Computed values

formula & symmetry & method & calculated smallest direct gap [eV] \\
\hline
B8P3As4Sb & Pm & r2SCAN+D3(BJ)-ATM & 1.076 \\